Calculated properties

O_i near the a-HfO₂/1L-MoS₂ interface, 3.7 Å into the amorphous HfO2 from interface 2, bonded to 1 Hf + 1 O at charge +1, bonded to 3 Hf at charge -2 by HISS (remark: one site in one model; the defect moves or rebonds away from this site; not converged with the cell's size; its depth differs with its charge; the same calculation in HSE06 missed its lab check) -> effective correlation energy U (charge 0) 2.29 eV, effective correlation energy U (charge -1) -1.40 eV
gaseous CoCp(CNMe), name: (cyclopentadienyl)(methyl isocyanide)cobalt by G0W0@ωB97X-D3(BJ)//ωB97X-D3(BJ) (remark: not checked against measurements) -> binding energy of occupied level 19 (counted from the highest, with levels of like energy grouped) 16.6 eV, binding energy of occupied level 20 (counted from the highest, with levels of like energy grouped) 17.2 eV, binding energy of occupied level 21 (counted from the highest, with levels of like energy grouped) 18.7 eV, binding energy of occupied level 22 (counted from the highest, with levels of like energy grouped) 21.7 eV, binding energy of occupied level 23 (counted from the highest, with levels of like energy grouped) 25.1 eV, binding energy of occupied level 24 (counted from the highest, with levels of like energy grouped) 26.1 eV
hydroxylated monoclinic HfO2(001), with 7.6 bridging OH per nm², after adding 7.6 HF per nm², one impact of a neutral 25 eV Ar atom, incident along the normal, aimed at a point 0.1 Å from the highest Hf atom, on a line that passes 0.70 Å from F at the top and 1.99 Å from H at the top, slab at 0 K by PBEsol on r2SCAN geometries (remark: not checked against measurements; a longer run might end differently; one trajectory, not a mean) -> lasting energy change (of the relaxed slab and whatever left it, at rest, over the untouched slab and the free projectile) 2.84 eV
one hydrogen atom introduced into the amorphous W₂C structure, mean over cells, no tunneling by r2SCAN + harmonic transition-state theory (remark: not checked against measurements; for H in metallic glasses such barriers are mostly above the measured ones; a learned potential made the glass; may be off by several orders of magnitude) -> log10 of the diffusivity in m²/s (25 °C) -22.0, log10 of the diffusivity in m²/s (100 °C) -18.9, log10 of the diffusivity in m²/s (400 °C) -13.3
the gas-phase dissociative ionization e⁻ + MgCl(OSiMe3) → Mg(OSiMe3) + Cl⁺ + 2 e⁻ by CCSD(T)//ωB97X-D3(BJ) (remark: not checked against measurements) -> thermochemical threshold energy at 0 K 17.69 eV
the gas-phase ion-pair formation e⁻ + Ge(iPr)Cl3 → Ge(iPr)Cl2⁺ + Cl⁻ + e⁻ by CCSD(T)//ωB97X-D3(BJ) (remark: not checked against measurements) -> thermochemical threshold energy at 0 K 7.98 eV
reaction W((CH3)3CN)2(N(CH3)2)2(g) + 24 N2O(g) → W(s) + 12 CO2(g) + 15 H2(g) + 26 N2(g) by r2SCAN+rVV10//rev-vdW-DF2 (remark: this method missed its lab check, putting depositions too far uphill) -> electronic reaction energy -49.27 eV, reaction free energy with each gas at 1 bar (200 °C) -71.42 eV, reaction free energy with each gas at 1 bar (300 °C) -75.18 eV, reaction free energy with each gas at 1 bar (400 °C) -79.02 eV
single zinc adatom on the bare NiSi(010) surface indexed in the Pnma setting with b as the smallest lattice parameter by transition-state theory on RPBE with r2SCAN+rVV10's prefactor (remark: the same calculation in r2SCAN+rVV10 missed its lab check on barriers; probably depends on the cell's size; the thin slab distorts; the surface is metastable, as it has a lower form) -> rate per path of hopping in the second easiest direction (25 °C) 0.017 s⁻¹, rate per path of hopping in the second easiest direction (100 °C) 13 s⁻¹, rate per path of hopping in the second easiest direction (250 °C) 25000 s⁻¹, rate per path of hopping in the second easiest direction (400 °C) 1.6e+06 s⁻¹
BN in F-43m, B on N's site, charge 0, spin 1, about Cs symmetry, nucleus: B with 4 B at 1.59 to 1.74 Å, part of the defect and with the most spin by DFT-HSE06 (remark: the ground state is unsure; in a test radical the isotropic part was over 25% off the all-electron value) -> isotropic ¹¹B hyperfine coupling a -7.70 MHz, axial ¹¹B hyperfine coupling b (A∥ = a + 2b) -17.5 MHz
ZnS (wurtzite), Cd content 41.7% of cation sites, stress-free, one quasi-random Zn28Cd20S48 cell, single domain by r2SCAN+rVV10 (remark: not checked against measurements) -> piezoelectric constant d33 5.1 pm/V, piezoelectric constant d31 -2.9 pm/V, piezoelectric constant d15 -8.5 pm/V, piezoelectric constant d33,f of a clamped film (along c) 2.84 pm/V
gas-phase proton-transfer reaction MoH₂Cl₂ + H₂ → MoH₃Cl + HCl by collision-limit rate theory on PBE0-D3(BJ)//ωB97X-D3(BJ) (remark: the same calculation in ωB97M-V missed its lab check on rates; no saddle was found, and the real rate may be far lower) -> log10 of an upper bound on the rate constant in cm³ molecule⁻¹ s⁻¹ (100 °C, high-pressure limit) -28.0, log10 of an upper bound on the rate constant in cm³ molecule⁻¹ s⁻¹ (200 °C, high-pressure limit) -23.8, log10 of an upper bound on the rate constant in cm³ molecule⁻¹ s⁻¹ (300 °C, high-pressure limit) -21.1, log10 of an upper bound on the rate constant in cm³ molecule⁻¹ s⁻¹ (400 °C, high-pressure limit) -19.2
uncoated hexagonal La₂O₃ (0001), ordered monolayer of the carboxylic acid C19H38O2 (R-COOH → RCOO* + H*, R = octadecyl, H* on a surface anion), 4.99 molecules per nm², 2 per cell by rev-vdW-DF2 (remark: not checked against measurements; includes a rearrangement of the surface) -> reaction energy per molecule (from the uncoated surface and the gas, negative if favourable) -2.83 eV, reaction energy per area (from the uncoated surface and the gas, negative if favourable) -14.1 eV/nm²
CSi in F-43m, in shear on (001) along [110], other stresses relaxed by DFT-r2SCAN -> shear modulus (at small strain) 263 GPa
O vacancy with added 2 H near the interface of amorphous Al2O3 on ZnO(11-20), 0.5 Å into the ZnO from interface 1 by DFT-r2SCAN (remark: one site in one model; one charge is only metastable; the passivant doesn't stay bonded at the defect; the same calculation in HSE06 missed its lab check) -> transition level above valence band of ZnO (+3/+2) -0.40 eV
anatase TiO2 in I41/amd, Mn on Ti's site, charge 0, spin 3/2, about D2d symmetry, nucleus: Ti with 6 O at 1.91 to 1.99 Å, 3.02 Å from the atom with the most spin, mean of 4 alike by PBEsol on HSE06 geometries (remark: not checked against measurements) -> quadrupole coupling eQVzz/h of ⁴⁷Ti 7.84 MHz
2H-AlN, Si_Al–Ga_Al complex, in its lowest form at each charge by DFT-r2SCAN (remark: not checked against measurements) -> lowest principal value of the elastic dipole (positive if it expands the crystal) (charge -1, Fermi level at the valence band top) 2.9 eV, middle principal value of the elastic dipole (positive if it expands the crystal) (charge -1, Fermi level at the valence band top) 7.9 eV, highest principal value of the elastic dipole (positive if it expands the crystal) (charge -1, Fermi level at the valence band top) 13.5 eV
wurtzite GaN, Be_Ga–Be_Ga complex, charge -1, Cs symmetry, local vibrational mode: the 4th highest of 9, in a phonon gap by DFT-r2SCAN (remark: its lab check passed, but had no case like this) -> isotope shift of the harmonic wavenumber (¹⁵N in place of ¹⁴N at an N 1.77 Å from the defect's Be) -4.5 cm-1
Pca2_1 Hf₀.₅Zr₀.₅O₂(001) ferroelectric capacitor with RuAl(110) top and bottom electrodes in short circuit, 8 cation planes thick, ordered alloy, CsCl-type RuAl strained to fit the film, abrupt single-domain model, polarization counted from cubic fluorite, with 1/2 O removed and 1/2 F added for each outermost cation at its top interface, polarized away from the top interface by PBEsol on r2SCAN+rVV10 geometries (remark: not checked against measurements; includes any change in the interface's reconstruction) -> energy change from the stoichiometric interface (relative to O2 and F2 at 0 K, uncorrected) 0.29 eV per O replaced
N_O defect near the interface of SiO₂ with the polar faces of Al₀.₂₅Ga₀.₇₅N, 2.2 Å into the amorphous SiO2 from interface 1, the metal face, (0001), of Al0.25Ga0.75N against SiO2, at a site bonded to 2 Si by DFT-HSE06 (remark: one site in one model) -> net spin moment (charge state -1) 0.00 μB, length of the N atom's shortest bond, to Si (charge state -1) 1.755 Å, intrinsic atomic orbital (IAO) charge of the N atom (charge state -1) -1.10 e
monoclinic Ga₂O₃, S_O–Mg_Ga complex, charge 0, spin 1/2, on the O site with 3 Ga at a mean 1.91 Å and the Ga site with 6 O at a mean 2.00 Å, about C1 symmetry, nucleus: Ga with 4 O at 1.82 to 1.88 Å, 2.89 Å from the atom with the most spin by DFT-HSE06 (remark: this charge is never the stable one; the isotropic part lacks core polarization) -> principal ⁶⁹Ga hyperfine value (smallest in size) -35.3 MHz, principal ⁶⁹Ga hyperfine value (middle in size) -36.1 MHz, principal ⁶⁹Ga hyperfine value (largest in size) -38.5 MHz
cubic Y2O3 in Ia-3, interstitial H next to interstitial O, charge 0, spin 1/2, about C1 symmetry, nucleus: Y with 7 O at 2.25 to 2.36 Å, 2.25 Å from the atom with the most spin by DD-PBE0 on HSE06 geometries (remark: this charge is never the stable one; the isotropic part lacks core polarization) -> isotropic ⁸⁹Y hyperfine coupling a 8.54 MHz, axial ⁸⁹Y hyperfine coupling b (A∥ = a + 2b) -0.56 MHz
am-InGaZnO₄ with a surface OH concentration of 6.9 per nm², Zr atom (in C4H12N2Zr; bonded to 2 N, and to 3 O of the surface) of the adsorbed product of the step O-H* + O-Zr(NMe2)3* → (O)2Zr(NMe2)2* + HNMe2 (earlier: Zr(NMe2)4 binds at O-H and loses NMe2 as HNMe2), coverage 0.86 per nm² by r2SCAN ΔSCF on r2SCAN+rVV10 geometries (remark: not checked against measurements; one small patch, and a learned potential made the glass; the surface is metastable, as it has a lower form; the product may have lower forms; less sure for a transition metal in a compound) -> core-level Zr 3d5/2 binding-energy shift (relative to Zr bonded to 4 N in gaseous Zr(NMe2)4) 0.11 eV, initial-state part of the Zr 3d5/2 shift (relative to Zr bonded to 4 N in gaseous Zr(NMe2)4) 0.73 eV, final-state (screening) part of the Zr 3d5/2 shift (relative to Zr bonded to 4 N in gaseous Zr(NMe2)4) -0.62 eV
MgZn₃Se₄ (magnesium zinc selenide) in P-43m, point defect O_Se, an ordered alloy, with the pure elements as reservoirs by DFT-HSE06 (remark: not checked against measurements) -> formation energy with Fermi level in mid gap -0.71 eV, most stable charge with Fermi level in mid gap 0.00 e, formation energy with Fermi level at valence band top (charge 0) -0.71 eV
tungstenite (S₂W) in P6₃/mmc, Hᵢ–Nb_W complex, 2H polytype, at the measured lattice, charge 0, C2v symmetry, local vibrational mode: the highest of 5 by DFT-r2SCAN -> share of the mode's kinetic energy (on the defect's H) 0.99, angle of the motion from the c axis (for the defect's H) 90 degrees